1. Ti$_3$Co$_2$RuSi$_3$ [Amm2]: HSE calculated electronic band gap 0.00 eV
2. lithium niobate-type zinc metagermanate, at 1.5 GPa: GGA-PBEsol calculated electronic band gap 1.71 eV
3. La$_2$Au$_3$AlSn$_4$ [P$\bar{4}$m2]: r²SCAN calculated electronic band gap 0.00 eV
4. ZnAc$_2$O$_4$ [I4/mmm]: HSE calculated electronic band gap 2.41 eV
5. alpha-KrF2 [I4/mmm], at 1 GPa: HSE06+D3 calculated electronic band gap 5.31 eV
6. Cs$_3$MoO$_3$H$_3$ [R3]: HSEsol calculated electronic band gap 3.99 eV
7. MgLi$_2$PbS$_4$ [I$\bar{4}$2m]: HSE calculated electronic band gap 2.35 eV
8. Mg3Ni2PdGa3 [P-6], +2% uniaxial strain along [11-20]: HSE calculated electronic band gap 0.00 eV
9. PdCu$_3$Au$_3$In$_5$ [P3m1]: HSE calculated electronic band gap 0.00 eV
10. ordered RbSbTe$_{0.5}$Se$_{1.5}$ [P1]: M06 calculated electronic band gap 2.52 eV
11. ordered Zr$_{1.5}$Ti$_{0.5}$VGe$_2$ [Amm2]: r²SCAN+rVV10 calculated electronic band gap 0.00 eV
12. LaAuTe$_2$ [Pnnm]: HSE calculated electronic band gap 2.00 eV
13. HfTi$_2$GeO$_8$ [Cmmm]: DD-PBE0 calculated electronic band gap 3.34 eV
14. VRuCoAl [P4mm], on the lattice of VRuCoGa: DFT-LDA calculated electronic band gap 0.00 eV
15. Ag$_3$GeS$_4$ [Pmn2$_1$], +1% uniaxial strain along [001]: r²SCAN calculated electronic band gap 0.00 eV
16. TiNiSi-type TiPtGe, -1.5% biaxial strain in the (001) plane: r²SCAN calculated electronic band gap 0.00 eV
17. SrCd$_4$Mg [P4/mmm]: HISS calculated electronic band gap 0.00 eV
18. Mo$_6$AlSi [P4/mmm]: r²SCAN calculated electronic band gap 0.00 eV
19. Sc$_2$FeCo$_3$ [R$\bar{3}$m], +1.6% biaxial strain in the (0001) plane, other dimensions held: TASK calculated electronic band gap 0.00 eV
20. CaIrSn$_2$ [Cmcm], +3% shear strain between [010] and [001]: GGA-PBEsol calculated electronic band gap 0.00 eV
21. Fe7TlN2 [P4/mmm]: HSE calculated electronic band gap 0.00 eV
22. HfFe$_2$ [Fd$\bar{3}$m]: HISS calculated electronic band gap 0.00 eV
23. TiCoIrCu [P4$_2$22], on the lattice of TiCoIrAl: r²SCAN (remark: doubtful) calculated electronic band gap 0.00 eV
24. RuNi$_3$Cu$_4$ [Cmm2], +3.38% shear strain between [010] and [100]: HSE calculated electronic band gap 0.00 eV
25. Al$_5$InP$_2$As$_4$ [P3m1], +2% uniaxial strain along [1-100]: DD-r²SCANH calculated electronic band gap 1.53 eV
26. FeV$_2$S$_4$ [C2/m]: HSE (remark: doubtful: the cell isn't fully relaxed) calculated electronic band gap 0.98 eV
27. LiBaYICl5 [P1]: GGA-PBEsol calculated electronic band gap 3.98 eV
28. magnesium metasilicate ilmenite, -1.5% biaxial strain in the (11-20) plane: AM05 calculated electronic band gap 6.41 eV; vs lab value: unstrained MgSiO3 (enstatite, Pbca): band gap 8.8 eV (300 K, normal-incidence specular reflectance)
29. Sc$_6$IrCo$_5$ [Cmmm], +4.5% uniaxial strain along [001], other dimensions held: HSE12s calculated electronic band gap 0.00 eV
30. C$_6$F$_{15}$P [R$\bar{3}$]: rVV10 calculated electronic band gap 4.69 eV
31. Pb$_3$Be$_3$S$_2$Se$_4$ [Cm]: r²SCANh calculated electronic band gap 1.70 eV
32. BaHfAsPO$_8$ [Cm], +2.4% biaxial strain in the (100) plane: vdW-DF3-opt2 calculated electronic band gap 4.40 eV